Simulation summary

formula & space group & system & theory & remark & result & measured \\
\hline
GeGa2Te4 & I-4m2 & - & GGA-PBEsol & - & DOS within ~0.2 eV of EF 0.570 states/eV per atom & - \\
Sn3BrI5 & P3m1, no. 156 & - & rVV10 & without LO-TO splitting & highest phonon wavenumber at q = 0 (without LO–TO splitting) 146 cm⁻¹ & - \\
LaYAl2O6 & P4/mmm & at 1.5 GPa & HSE06@PBE & - & calculated smallest direct gap 5.351 eV & - \\
zinc-blende BP & F-43m & - & TASK & - & conduction-band effective mass 0.29 m_e & electron mass = 0.67 m_e (zincblende, 300 K) \\
TaNbRe2 & C2/m & - & PET-OMat-S (machine-learned potential) & - & formation enthalpy -0.17 eV/atom & - \\
VMgAsO6 & Cm, no. 8 & - & GGA-PBEsol & - & formation enthalpy -2.05 eV/atom & - \\
RbGaCuAs2 & P-4m2 & at 6 GPa & PET-MAD-S 1.6 (machine-learned potential) & - & atomic volume 23.3 A^3/atom & - \\
Zr2SrBaO6 & Pmm2, no. 25 & - & GGA-PBEsol & - & atomic volume 14.4 A^3/atom & - \\
ordered TiGe0.5Si1.5 & P2/c, no. 13 & under biaxial strain of -2% in the (001) plane & GGA-PBEsol & - & atomic volume 13.7 A^3/atom & - \\
ordered PbSe0.25Te0.75 & C2/m, no. 12 & - & r²SCAN & - & mean Pb-site bond distance (CN = 6) 3.224 angstrom & - \\
RuCoNa2O4 & C2/m, no. 12 & under biaxial strain of +2.4% in the (100) plane & PET-OMat-S (machine-learned potential) & - & strain-induced change in total energy 7.461 meV per atom; mean in-plane stress (negative in compression) 4.424 GPa & - \\
ReInBa2O6 & Fm-3m, no. 225 & - & vdW-DF-C09 & - & magnetic moment per atom 0.20 μ_B/atom & - \\
dhcp Pd & - & - & SevenNet-l3i5 (machine-learned potential) & - & Hill-averaged shear modulus GH 51.56 GPa; E_VRH 140.1 GPa; C11 243.4 GPa; C12 143.7 GPa; C13 111.3 GPa; C33 262.8 GPa & Pd (Fm-3m): shear modulus = 44.1 GPa (polycrystal, 293 K), Young's modulus = 121 GPa \\
NiClI & - & 2D sheet & LAK & - & magnetic moment per atom 0.67 μ_B/atom & - \\
Pb2MgTeO6 & P4/mmm, no. 123 & ordered P4/mmm structure with 33% unlike-atom pairs & GGA-PBEsol & doubtful: it includes the strain energy of another functional's geometry & energy difference ΔE with respect to the Fm-3m ordered configuration 131.7 meV per atom & - \\
2H-SiC & P63mc & - & PBE+D3(BJ) & - & calculated smallest direct gap 3.983 eV & SiC (3C, F-43m): smallest direct gap = 6.0 eV (298 K) \\
PbAl2TiO6 & P4/mmm & - & GGA-PBEsol & doubtful & direction-averaged hole mass mh (harmonic mean) 2.254 m_e & - \\
antifluorite Li2Te & - & at 2 gigapascals & r²SCAN & - & direction-averaged hole mass mh (harmonic mean) 0.474 m_e & - \\
NiAgIr6 & P-6m2, no. 187 & - & revTPSS & - & DOS within ~0.2 eV of EF 1.480 states/eV per atom; spin polarisation in the vicinity of the Fermi level -20.86 %; largest atomic spin magnetic moment 0.776 μ_B & - \\
orthorhombic perovskite PbBaO3 & - & +0.5% uniaxial deformation along [100] & r²SCAN & - & lowest Γ-point phonon frequency excluding acoustic modes (imaginary reported as negative) 58.45 cm⁻¹ & - \\
CuPt-ordered InP0.5As0.5 & R3m, no. 160 & - & PET-OMat-S+D3(BJ) (machine-learned potential) & - & B0 59 GPa & - \\
ordered In0.5Ga0.5S & R3m, no. 160 & - & PBE+D3(BJ) & - & direction-averaged hole mass mh (harmonic mean) 0.307 m_e; Hill-averaged shear modulus GH 19.65 GPa; E_VRH 48.82 GPa; C11 89.50 GPa; C12 26.07 GPa & - \\
TiAl2BaO6 & R32, no. 155 & - & rigid-ion Morse (force field) & without LO-TO splitting & highest phonon wavenumber at q = 0 (without LO–TO splitting) 847 cm⁻¹ & - \\
Mg2AsBr & R3m, no. 160 & at 2 gigapascals & GGA-PBE & without LO-TO splitting & highest phonon wavenumber at q = 0 (without LO–TO splitting) 342 cm⁻¹ & - \\